Q: What does HSE12s give for Zr<sub>2</sub>AgS<sub>4</sub> (space group I4<sub>1</sub>/amd, no. 141)?
A: The DOS within ~0.4 eV of E<sub>F</sub> is 0.353 states/eV per atom.

Q: What does MS-PBEl give for Ru substituting for Fe in Fe3Al2Ge (space group P63/mmc) (1 in 18)?
A: The DOS within ~0.4 eV of E<sub>F</sub> is 0.422 states/eV per atom, the spin polarization near E<sub>F</sub> is -37.35 %, the total magnetization of the cell is 29.28 Bohr magnetons and the highest spin moment of any atom is 1.944 Bohr magnetons.

Task: estimate the SCAN+rVV10 result for a neutral Mg-on-Rh antisite in MgRh3Zn2O8 (space group R-3m) (28-atom cell).
Answer: DOS within ~0.4 eV of E<sub>F</sub> 0.547 states/eV per atom

Task: estimate the r2SCAN+D3(BJ) result for Nb<sub>2</sub>CSSe (space group P3m1, no. 156).
Answer: DOS within ~0.4 eV of E<sub>F</sub> 0.264 states/eV per atom

Task: estimate the AM05 result for substitutional In on the Au site (next to 6 Sb) in Au<sub>4</sub>GeSb<sub>3</sub> (space group Pm-3m, no. 221) (1 out of 16).
Answer: DOS within ~0.4 eV of E<sub>F</sub> 0.432 states/eV per atom

Q: What does DFT (r2SCAN) give for substitutional Mg on the Sr site in BaSrRhGe (space group R3m, no. 160) (1 out of 7)?
A: The DOS within ~0.4 eV of E<sub>F</sub> is 0.859 states/eV per atom.

Task: estimate the DFT (r2SCAN) result for a neutral Al vacancy in SrAg2Al3 (space group P6/mmm) (36-atom cell).
Answer: DOS within ~0.4 eV of E<sub>F</sub> 0.311 states/eV per atom

Q: What does HISS give for substitutional Sn on the Al site in Ta<sub>5</sub>AlSi<sub>2</sub> (space group Fmmm, no. 69) (1 out of 4)?
A: The DOS within ~0.4 eV of E<sub>F</sub> is 0.211 states/eV per atom.

Q: What does DFT (r2SCAN) give for Sc<sub>3</sub>SeS<sub>2</sub> (space group Immm, no. 71)?
A: The DOS within ~0.4 eV of E<sub>F</sub> is 0.546 states/eV per atom.

Task: estimate the hybrid DFT (HSE06) result for substitutional Cd on the Hg site in Cu<sub>2</sub>HgSnSTe<sub>3</sub> (space group Cm, no. 8) (1 out of 4).
Answer: DOS within ~0.4 eV of E<sub>F</sub> 0.021 states/eV per atom

Q: What does DFT (r2SCAN) give for a neutral Te vacancy defect (6-fold site) in a sheet of ScTe<sub>3</sub> (cell size N<sub>atoms</sub> = 32)?
A: The DOS within ~0.4 eV of E<sub>F</sub> is 0.245 states/eV per atom.

Task: estimate the AM05 result for ScTe (space group Cmcm, no. 63).
Answer: DOS within ~0.4 eV of E<sub>F</sub> 0.671 states/eV per atom